Relaxed structures from a DFT study of the N vacancy at the coherent twin boundary through the cations on (111) in HfN (Fm-3m)

They can include metastable forms and reference structures, such as a clean host or a free molecule. Learned potentials proposed many of the starting structures, and made any amorphous part.

A guest at one site (Hf126N125), relaxed in r2SCAN:
251
Lattice="9.6 0 0 -4.8 8.3139 0 0 0 36.7369" pbc="T T T"
Hf 4.8 0.918 1.235
Hf 3.195 3.698 1.235
Hf 6.405 3.698 1.235
Hf 1.612 0.931 1.256
Hf 7.988 0.931 1.256
Hf 0 3.716 1.259
Hf -1.582 6.456 1.259
Hf 1.582 6.456 1.259
Hf 4.8 6.452 1.256
N 0 1.826 2.543
N -3.219 7.401 2.543
N 3.219 7.401 2.543
N 3.206 1.851 2.561
N 6.394 1.851 2.561
N -1.627 4.603 2.56
N 1.627 4.603 2.56
N 4.8 4.612 2.561
N 0 7.421 2.56
Hf 4.8 2.771 3.844
Hf 0 5.543 3.806
Hf 0 0 3.917
Hf -1.574 2.767 3.86
Hf 1.574 2.767 3.86
Hf -3.191 5.567 3.86
Hf 3.191 5.567 3.86
Hf -1.617 8.294 3.86
Hf 1.617 8.294 3.86
N 1.642 0.948 5.155
N 4.8 0.941 5.175
N 7.958 0.948 5.155
N 0 3.701 5.183
N 3.215 3.687 5.175
N 6.385 3.687 5.175
N 4.8 6.417 5.155
N -1.595 6.464 5.183
N 1.595 6.464 5.183
Hf 0 1.821 6.49
Hf 3.17 1.83 6.501
Hf 6.43 1.83 6.501
Hf -1.608 4.614 6.466
Hf 1.608 4.614 6.466
Hf 4.8 4.653 6.501
Hf -3.223 7.403 6.49
Hf 0 7.399 6.466
Hf 3.223 7.403 6.49
N -1.616 2.813 7.74
N 1.616 2.813 7.74
N 4.8 2.771 7.71
N -3.172 5.508 7.74
N 0 5.543 7.727
N 3.172 5.508 7.74
N -1.556 8.307 7.74
N 1.556 8.307 7.74
Hf 1.636 0.945 9.109
Hf 4.8 0.926 9.126
Hf 7.964 0.945 9.109
Hf 0 3.682 9.111
Hf 3.202 3.694 9.126
Hf 6.398 3.694 9.126
Hf 4.8 6.425 9.109
Hf -1.611 6.473 9.111
Hf 1.611 6.473 9.111
N 0 0 10.454
N -1.593 2.774 10.513
N 1.593 2.774 10.513
N 4.8 2.771 10.512
N -3.194 5.547 10.513
N 0 5.543 10.504
N 3.194 5.547 10.513
N -1.601 8.306 10.513
N 1.601 8.306 10.513
Hf 0 1.843 11.747
Hf -3.204 7.392 11.747
Hf 3.204 7.392 11.747
Hf 3.203 1.849 11.765
Hf 6.397 1.849 11.765
Hf -1.598 4.62 11.771
Hf 1.598 4.62 11.771
Hf 4.8 4.616 11.765
Hf 0 7.387 11.771
N 1.597 0.922 13.056
N 4.8 0.926 13.061
N 8.003 0.922 13.056
N 0 3.687 13.058
N 3.202 3.694 13.061
N 6.398 3.694 13.061
N -1.607 6.471 13.058
N 1.607 6.471 13.058
N 4.8 6.47 13.056
Hf 0 0 14.394
Hf -1.6 2.775 14.39
Hf 1.6 2.775 14.39
Hf 4.8 2.771 14.388
Hf -3.197 5.541 14.39
Hf 0 5.543 14.391
Hf 3.197 5.541 14.39
Hf -1.597 8.312 14.39
Hf 1.597 8.312 14.39
N 0 1.847 15.693
N 3.199 1.847 15.693
N 6.401 1.847 15.693
N -1.598 4.62 15.697
N 1.598 4.62 15.697
N 4.8 4.62 15.693
N -3.201 7.391 15.693
N 0 7.388 15.697
N 3.201 7.391 15.693
Hf 1.6 0.924 16.99
Hf 4.8 0.925 16.992
Hf 8 0.924 16.99
Hf 0 3.691 16.989
Hf 3.201 3.695 16.992
Hf 6.399 3.695 16.992
Hf -1.603 6.468 16.989
Hf 1.603 6.468 16.989
Hf 4.8 6.467 16.99
N 0 0 18.302
N 3.2 0.001 18.301
N 6.4 0.001 18.301
N -1.6 2.771 18.301
N 1.6 2.771 18.301
N 4.8 2.771 18.305
N -3.2 5.542 18.301
N 0 5.543 18.297
N 3.2 5.542 18.301
Hf 3.2 1.847 19.613
Hf 6.4 1.847 19.613
Hf 0 1.85 19.612
Hf -1.599 4.619 19.615
Hf 1.599 4.619 19.615
Hf 4.8 4.619 19.613
Hf -3.197 7.389 19.612
Hf 0 7.389 19.615
Hf 3.197 7.389 19.612
N 1.598 0.923 20.908
N 4.8 0.924 20.907
N 8.002 0.923 20.908
N 0 3.693 20.911
N 3.201 3.695 20.907
N 6.399 3.695 20.907
N -1.602 6.467 20.911
N 1.602 6.467 20.911
N 4.8 6.468 20.908
Hf 0 0 22.215
Hf 3.202 0.002 22.214
Hf 6.398 0.002 22.214
Hf 1.602 2.772 22.214
Hf 4.8 2.771 22.215
Hf 7.998 2.772 22.214
Hf 0 5.543 22.209
Hf 3.201 5.54 22.214
Hf 6.399 5.54 22.214
N 0 1.847 23.545
N 3.197 1.846 23.547
N 6.403 1.846 23.547
N -1.598 4.62 23.546
N 1.598 4.62 23.546
N 4.8 4.622 23.547
N -3.2 7.39 23.545
N 0 7.388 23.546
N 3.2 7.39 23.545
Hf 1.6 0.924 24.84
Hf 4.8 0.926 24.835
Hf 8 0.924 24.84
Hf 0 3.695 24.839
Hf 3.202 3.694 24.835
Hf 6.399 3.694 24.835
Hf -1.6 6.467 24.839
Hf 1.6 6.467 24.839
Hf 4.8 6.466 24.84
N 0 0 26.098
N 3.202 0.001 26.099
N 6.398 0.001 26.099
N -1.601 2.772 26.099
N 1.601 2.772 26.099
N 4.8 2.771 26.102
N -3.2 5.541 26.099
N 0 5.543 26.098
N 3.2 5.541 26.099
Hf 0 1.847 27.49
Hf 3.199 1.847 27.491
Hf 6.401 1.847 27.491
Hf -1.599 4.619 27.491
Hf 1.599 4.619 27.491
Hf 4.8 4.62 27.491
Hf -3.201 7.39 27.49
Hf 0 7.389 27.491
Hf 3.201 7.39 27.49
N 0 0 28.88
N -1.598 2.769 28.883
N 1.598 2.769 28.883
N 4.8 2.771 28.887
N -3.201 5.546 28.883
N 0 5.543 28.877
N 3.201 5.546 28.883
N -1.603 8.313 28.883
N 1.603 8.313 28.883
Hf 1.598 0.923 30.147
Hf 4.8 0.919 30.132
Hf 8.002 0.923 30.147
Hf 0 3.7 30.143
Hf 3.196 3.697 30.132
Hf 6.404 3.697 30.132
Hf -1.596 6.464 30.143
Hf 1.596 6.464 30.143
Hf 4.8 6.469 30.147
N 0 1.846 31.428
N 3.209 1.853 31.435
N 6.391 1.853 31.435
N -1.609 4.614 31.438
N 1.609 4.614 31.438
N 4.8 4.609 31.435
N -3.202 7.391 31.428
N 0 7.4 31.438
N 3.202 7.391 31.428
Hf 0 0 32.771
Hf -1.589 2.765 32.767
Hf 1.589 2.765 32.767
Hf 4.8 2.771 32.776
Hf 0 5.543 32.761
Hf -3.2 5.556 32.767
Hf 3.2 5.556 32.767
Hf -1.611 8.307 32.767
Hf 1.611 8.307 32.767
N 1.609 0.929 34.076
N 4.8 0.921 34.06
N 7.991 0.929 34.076
N 0 3.706 34.079
N 3.198 3.696 34.06
N 6.402 3.696 34.06
N -1.59 6.461 34.079
N 1.59 6.461 34.079
N 4.8 6.456 34.076
Hf 0 1.843 35.36
Hf 3.208 1.852 35.373
Hf 6.393 1.852 35.373
Hf -1.612 4.612 35.373
Hf 1.612 4.612 35.373
Hf 4.8 4.61 35.373
Hf -3.204 7.393 35.36
Hf 0 7.404 35.373
Hf 3.204 7.393 35.36
N 0 0 36.692
N -1.586 2.765 36.678
N 1.586 2.765 36.678
N 4.8 2.771 36.688
N 0 5.543 36.651
N -3.199 5.558 36.678
N 3.199 5.558 36.678
N -1.613 8.305 36.678
N 1.613 8.305 36.678

A guest at one site (Hf126N125), relaxed in r2SCAN:
251
Lattice="9.6 0 0 -4.8 8.3139 0 0 0 36.7369" pbc="T T T"
Hf 4.797 0.905 1.243
Hf 8.003 0.905 1.243
Hf 0.018 3.701 1.243
Hf 3.182 3.701 1.243
Hf 6.4 3.695 1.245
Hf -1.586 6.479 1.243
Hf 1.6 6.466 1.201
Hf 4.786 6.479 1.243
Hf 1.6 0.924 1.312
N -0.031 1.866 2.507
N 3.231 1.866 2.507
N -3.2 7.354 2.507
N 6.4 1.865 2.555
N -1.616 4.61 2.555
N 1.6 4.624 2.562
N 4.816 4.61 2.555
N 0.004 7.388 2.562
N 3.196 7.388 2.562
Hf 6.4 0.012 3.843
Hf -0.01 5.537 3.843
Hf 3.21 5.537 3.843
Hf 0.023 0.013 3.865
Hf 3.177 0.013 3.865
Hf -1.551 2.743 3.869
Hf 1.6 2.745 3.865
Hf 4.751 2.743 3.869
Hf -3.2 5.599 3.869
N 4.845 0.918 5.177
N 7.955 0.918 5.177
N -0.018 3.737 5.177
N 3.218 3.737 5.177
N 6.4 3.695 5.16
N -1.572 6.43 5.177
N 4.773 6.43 5.177
N 1.6 6.466 5.181
Hf 6.4 1.84 6.486
Hf -0.004 1.85 6.457
Hf 3.204 1.85 6.457
Hf -1.593 4.623 6.486
Hf 1.6 4.577 6.461
Hf 4.793 4.623 6.486
Hf -3.2 7.385 6.457
Hf -0.036 7.411 6.461
Hf 3.236 7.411 6.461
N -1.597 2.769 7.732
N 4.797 2.769 7.732
N -3.2 5.547 7.732
N 0.008 5.547 7.721
N 3.192 5.547 7.721
N 1.6 8.305 7.721
N 1.6 2.783 7.756
N -1.59 8.308 7.756
N 4.79 8.308 7.756
Hf 1.6 0.924 9.092
Hf 4.798 0.924 9.121
Hf 8.002 0.924 9.121
Hf 0.001 3.693 9.121
Hf 3.199 3.693 9.121
Hf 6.4 3.695 9.13
Hf -1.601 6.468 9.121
Hf 1.6 6.466 9.115
Hf 4.801 6.468 9.121
N 0.003 0.002 10.512
N 3.197 0.002 10.512
N -1.597 2.769 10.511
N 1.6 2.768 10.512
N 4.797 2.769 10.511
N -3.2 5.547 10.511
N 0.005 5.546 10.51
N 3.195 5.546 10.51
N 1.6 8.308 10.51
Hf 0.001 1.847 11.776
Hf 3.199 1.847 11.776
Hf 6.4 1.845 11.759
Hf -1.598 4.62 11.759
Hf 1.6 4.615 11.769
Hf 4.798 4.62 11.759
Hf -3.2 7.391 11.776
Hf -0.003 7.392 11.769
Hf 3.203 7.392 11.769
N 1.6 0.924 13.062
N 4.806 0.923 13.063
N 7.994 0.923 13.063
N -0.002 3.701 13.063
N 3.202 3.701 13.063
N 6.4 3.695 13.061
N -1.596 6.462 13.063
N 1.6 6.466 13.063
N 4.796 6.462 13.063
Hf 0.003 0.002 14.393
Hf 3.197 0.002 14.393
Hf 6.4 0.001 14.396
Hf -1.595 2.768 14.394
Hf 1.6 2.768 14.393
Hf 4.795 2.768 14.394
Hf -3.2 5.549 14.394
Hf -0.001 5.542 14.396
Hf 3.201 5.542 14.396
N -0.001 1.848 15.702
N 3.201 1.848 15.702
N 6.4 1.851 15.695
N -1.603 4.617 15.695
N 1.6 4.617 15.695
N 4.803 4.617 15.695
N -3.2 7.389 15.702
N -0.002 7.391 15.695
N 3.202 7.391 15.695
Hf 1.6 0.924 16.991
Hf 4.803 0.923 16.993
Hf 7.997 0.923 16.993
Hf 0 3.698 16.993
Hf 3.2 3.698 16.993
Hf 6.4 3.695 16.996
Hf -1.597 6.464 16.993
Hf 1.6 6.466 16.993
Hf 4.797 6.464 16.993
N 0.001 0.001 18.304
N 3.199 0.001 18.304
N 6.4 0 18.308
N -1.597 2.77 18.302
N 1.6 2.77 18.304
N 4.797 2.77 18.302
N -3.2 5.546 18.302
N 0 5.543 18.308
N 3.2 5.543 18.308
Hf -0.002 1.849 19.617
Hf 3.202 1.849 19.617
Hf 6.4 1.851 19.614
Hf -1.603 4.617 19.614
Hf 1.6 4.617 19.614
Hf 4.803 4.617 19.614
Hf -3.2 7.388 19.617
Hf -0.001 7.391 19.614
Hf 3.201 7.391 19.614
N 1.6 0.924 20.905
N 4.801 0.922 20.91
N 7.999 0.922 20.91
N 0.001 3.697 20.91
N 3.199 3.697 20.91
N 6.4 3.695 20.915
N -1.597 6.466 20.91
N 1.6 6.466 20.909
N 4.797 6.466 20.91
Hf 0.003 0.002 22.216
Hf 3.197 0.002 22.216
Hf 6.4 0 22.216
Hf -1.598 2.77 22.214
Hf 1.6 2.768 22.216
Hf 4.798 2.77 22.214
Hf -3.2 5.545 22.214
Hf 0 5.543 22.216
Hf 3.2 5.543 22.216
N -0.003 1.849 23.548
N 3.203 1.849 23.548
N 6.4 1.851 23.548
N -1.603 4.617 23.548
N 1.6 4.619 23.546
N 4.803 4.617 23.548
N -3.2 7.387 23.548
N 0 7.39 23.546
N 3.2 7.39 23.546
Hf 1.6 0.924 24.834
Hf 4.799 0.922 24.838
Hf 8.001 0.922 24.838
Hf 0.002 3.695 24.838
Hf 3.198 3.695 24.838
Hf 6.4 3.695 24.845
Hf -1.599 6.468 24.838
Hf 1.6 6.466 24.839
Hf 4.799 6.468 24.838
N 0.001 0 26.1
N 3.199 0 26.1
N 6.4 0 26.101
N -1.599 2.771 26.099
N 1.6 2.77 26.1
N 4.799 2.771 26.099
N -3.2 5.544 26.099
N 0 5.543 26.101
N 3.2 5.543 26.101
Hf -0.001 1.848 27.49
Hf 3.201 1.848 27.49
Hf 6.4 1.848 27.49
Hf -1.6 4.619 27.49
Hf 1.6 4.619 27.489
Hf 4.8 4.619 27.49
Hf -3.2 7.389 27.49
Hf 0 7.39 27.489
Hf 3.2 7.39 27.489
N 0.002 0.001 28.878
N 3.198 0.001 28.878
N 6.4 0.005 28.885
N 1.6 2.769 28.878
N 4.802 2.772 28.881
N 7.998 2.772 28.881
N -0.004 5.54 28.885
N 3.204 5.54 28.885
N 6.4 5.541 28.881
Hf 1.6 0.924 30.147
Hf 4.794 0.925 30.14
Hf 8.006 0.925 30.14
Hf 0.002 3.689 30.14
Hf 3.198 3.689 30.14
Hf 6.4 3.695 30.147
Hf -1.604 6.471 30.14
Hf 1.6 6.466 30.12
Hf 4.804 6.471 30.14
N 6.4 1.843 31.427
N -0.009 1.853 31.433
N 3.209 1.853 31.433
N -1.596 4.621 31.427
N 1.6 4.631 31.438
N 4.796 4.621 31.427
N -3.2 7.38 31.433
N 0.01 7.384 31.438
N 3.19 7.384 31.438
Hf 0.013 0.007 32.76
Hf 3.187 0.007 32.76
Hf 6.4 0.015 32.77
Hf 1.6 2.757 32.76
Hf 4.806 2.775 32.766
Hf 7.994 2.775 32.766
Hf -0.013 5.535 32.77
Hf 3.213 5.535 32.77
Hf 6.4 5.536 32.766
N 1.6 6.466 34.041
N 1.6 0.924 34.086
N 4.794 0.913 34.067
N 8.006 0.913 34.067
N 0.013 3.696 34.067
N 3.187 3.696 34.067
N 6.4 3.695 34.072
N -1.593 6.477 34.067
N 4.793 6.477 34.067
Hf 6.4 1.848 35.358
Hf -0.011 1.854 35.362
Hf 3.211 1.854 35.362
Hf -1.601 4.618 35.358
Hf 1.6 4.638 35.377
Hf 4.801 4.618 35.358
Hf -3.2 7.378 35.362
Hf 0.016 7.381 35.377
Hf 3.184 7.381 35.377
N 0.021 0.012 36.671
N 3.179 0.012 36.671
N 6.4 0.024 36.676
N 1.6 2.747 36.671
N -1.6 2.772 36.686
N 4.8 2.772 36.686
N -3.2 5.542 36.686
N -0.02 5.531 36.676
N 3.22 5.531 36.676

A guest at one site (Hf126N125), relaxed in r2SCAN:
251
Lattice="9.6 0 0 -4.8 8.3139 0 0 0 36.7369" pbc="T T T"
Hf 8 0.924 1.231
Hf 1.599 6.466 1.231
Hf 4.801 6.466 1.231
Hf 1.615 0.932 1.258
Hf 4.785 0.932 1.258
Hf 0.038 3.673 1.27
Hf 3.2 3.678 1.258
Hf 6.362 3.673 1.27
Hf -1.6 6.51 1.27
N -0.045 1.846 2.544
N 6.445 1.846 2.544
N -1.6 4.619 2.523
N 1.579 4.659 2.544
N 4.821 4.659 2.544
N -3.224 7.352 2.544
N 0.024 7.352 2.544
N 3.2 7.39 2.569
Hf 0.046 0.027 3.821
Hf 3.2 0.022 3.838
Hf 6.354 0.027 3.821
Hf 1.619 2.761 3.838
Hf 4.781 2.761 3.838
Hf 3.2 5.489 3.821
Hf -1.6 2.774 3.85
Hf -3.197 5.541 3.85
Hf -0.003 5.541 3.85
N 1.565 0.904 5.204
N 4.835 0.904 5.204
N 8 0.905 5.167
N -0.006 3.699 5.178
N 3.2 3.735 5.204
N 6.406 3.699 5.178
N -1.6 6.459 5.178
N 1.617 6.476 5.167
N 4.783 6.476 5.167
Hf 3.2 1.848 6.407
Hf 0.012 1.854 6.474
Hf 6.388 1.854 6.474
Hf -1.6 4.619 6.514
Hf 1.6 4.605 6.474
Hf 4.8 4.605 6.474
Hf -3.188 7.397 6.474
Hf -0.012 7.397 6.474
Hf 3.2 7.39 6.488
N 0.001 0 7.724
N 3.2 0.016 7.727
N 6.399 0 7.724
N 1.614 2.763 7.727
N 4.786 2.763 7.727
N 8 2.767 7.725
N 0.004 5.545 7.725
N 3.2 5.542 7.724
N 6.396 5.545 7.725
Hf 1.6 0.924 9.114
Hf 4.8 0.924 9.114
Hf 8 0.923 9.121
Hf 0.002 3.694 9.119
Hf 3.2 3.696 9.114
Hf 6.398 3.694 9.119
Hf -1.6 6.468 9.119
Hf 1.601 6.467 9.121
Hf 4.799 6.467 9.121
N 0.001 0.001 10.508
N 6.399 0.001 10.508
N -1.6 2.774 10.51
N 1.597 2.773 10.51
N 4.803 2.773 10.51
N -3.197 5.541 10.51
N -0.003 5.541 10.51
N 3.2 5.541 10.508
N -1.6 8.31 10.51
Hf 0 1.845 11.774
Hf 3.2 1.848 11.762
Hf 6.4 1.845 11.774
Hf -1.6 4.619 11.78
Hf 1.602 4.62 11.774
Hf 4.798 4.62 11.774
Hf -3.202 7.391 11.774
Hf 0.002 7.391 11.774
Hf 3.2 7.39 11.773
N 1.603 0.926 13.064
N 4.797 0.926 13.064
N 8 0.927 13.062
N 0.002 3.694 13.06
N 3.2 3.692 13.064
N 6.398 3.694 13.06
N -1.6 6.469 13.06
N 1.597 6.465 13.062
N 4.803 6.465 13.062
Hf -1.6 2.774 14.394
Hf 1.598 2.772 14.392
Hf 4.802 2.772 14.392
Hf -3.198 5.541 14.394
Hf -0.002 5.541 14.394
Hf 3.2 5.547 14.39
Hf -1.6 8.312 14.392
Hf 1.604 8.312 14.39
Hf 4.796 8.312 14.39
N 0.001 1.846 15.699
N 3.2 1.848 15.696
N 6.399 1.846 15.699
N -1.6 4.619 15.702
N 1.602 4.619 15.699
N 4.798 4.619 15.699
N -3.201 7.392 15.699
N 0.001 7.392 15.699
N 3.2 7.39 15.704
Hf 1.601 0.925 16.998
Hf 4.799 0.925 16.998
Hf 8 0.925 16.995
Hf -0.001 3.696 16.995
Hf 3.2 3.693 16.998
Hf 6.401 3.696 16.995
Hf -1.6 6.465 16.995
Hf 1.599 6.465 16.995
Hf 4.802 6.465 16.995
N 6.401 -0.001 18.304
N 9.599 -0.001 18.304
N -1.6 2.77 18.306
N 1.598 2.772 18.306
N 4.802 2.772 18.306
N -3.201 5.543 18.306
N 0.001 5.543 18.306
N 3.2 5.544 18.304
N -1.6 8.312 18.306
Hf 0.001 1.846 19.614
Hf 3.2 1.848 19.613
Hf 6.399 1.846 19.614
Hf -1.6 4.619 19.614
Hf 1.601 4.619 19.614
Hf 4.799 4.619 19.614
Hf -3.201 7.391 19.614
Hf 0.001 7.391 19.614
Hf 3.2 7.39 19.616
N 1.601 0.924 20.913
N 4.799 0.924 20.913
N 8 0.925 20.911
N 0 3.695 20.91
N 3.2 3.694 20.913
N 6.4 3.695 20.91
N -1.6 6.466 20.91
N 1.599 6.466 20.911
N 4.801 6.466 20.911
Hf 6.401 0 22.218
Hf 9.599 0 22.218
Hf -1.6 2.772 22.219
Hf 1.598 2.772 22.218
Hf 4.802 2.772 22.218
Hf -3.2 5.542 22.219
Hf 0 5.542 22.219
Hf 3.2 5.544 22.218
Hf -1.6 8.312 22.218
N 0 1.846 23.548
N 3.2 1.848 23.547
N 6.4 1.846 23.548
N -1.6 4.619 23.547
N 1.601 4.619 23.548
N 4.799 4.619 23.548
N -3.201 7.391 23.548
N 0.001 7.391 23.548
N 3.2 7.39 23.551
Hf 1.6 0.924 24.839
Hf 4.8 0.924 24.839
Hf 8 0.926 24.839
Hf -0.001 3.696 24.836
Hf 3.2 3.695 24.839
Hf 6.401 3.696 24.836
Hf -1.6 6.465 24.836
Hf 1.598 6.465 24.839
Hf 4.802 6.465 24.839
N -0.001 0 26.102
N 3.2 0 26.101
N 6.401 0 26.102
N -1.6 2.771 26.102
N 1.6 2.771 26.101
N 4.8 2.771 26.101
N -3.2 5.543 26.102
N 0 5.543 26.102
N 3.2 5.543 26.102
Hf 0 1.847 27.492
Hf 3.2 1.848 27.491
Hf 6.4 1.847 27.492
Hf -1.6 4.619 27.491
Hf 1.601 4.619 27.492
Hf 4.799 4.619 27.492
Hf -3.2 7.391 27.492
Hf 0 7.391 27.492
Hf 3.2 7.39 27.494
N -1.6 2.771 28.879
N 1.596 2.774 28.884
N 4.804 2.774 28.884
N -3.2 5.543 28.879
N 0 5.543 28.879
N 3.2 5.546 28.887
N -1.6 8.309 28.884
N 1.603 8.312 28.887
N 4.797 8.312 28.887
Hf 1.601 0.924 30.13
Hf 4.799 0.924 30.13
Hf 8 0.93 30.142
Hf -0.006 3.699 30.145
Hf 3.2 3.694 30.13
Hf 6.406 3.699 30.145
Hf -1.6 6.459 30.145
Hf 1.595 6.463 30.142
Hf 4.805 6.463 30.142
N 0.008 1.84 31.433
N 3.2 1.848 31.441
N 6.392 1.84 31.433
N -1.6 4.619 31.432
N 1.611 4.616 31.433
N 4.789 4.616 31.433
N -3.203 7.401 31.433
N 0.003 7.401 31.433
N 3.2 7.39 31.42
Hf -1.6 2.776 32.759
Hf 1.589 2.778 32.769
Hf 4.811 2.778 32.769
Hf -3.196 5.54 32.759
Hf -0.004 5.54 32.759
Hf 3.2 5.557 32.773
Hf -1.6 8.301 32.769
Hf 1.612 8.307 32.773
Hf 4.788 8.307 32.773
N 1.619 0.935 34.065
N 4.781 0.935 34.065
N 8 0.941 34.069
N 0.003 3.693 34.077
N 3.2 3.673 34.065
N 6.397 3.693 34.077
N -1.6 6.47 34.077
N 1.585 6.458 34.069
N 4.815 6.458 34.069
Hf 3.2 7.39 35.327
Hf 0.004 1.833 35.366
Hf 3.2 1.848 35.421
Hf 6.396 1.833 35.366
Hf -1.6 4.619 35.352
Hf 1.614 4.622 35.366
Hf 4.786 4.622 35.366
Hf -3.21 7.401 35.366
Hf 0.01 7.401 35.366
N 1.574 2.786 36.643
N 4.826 2.786 36.643
N -1.6 8.284 36.643
N -1.6 2.79 36.681
N -3.184 5.533 36.681
N -0.016 5.533 36.681
N 3.2 5.546 36.679
N 1.603 8.312 36.679
N 4.797 8.312 36.679
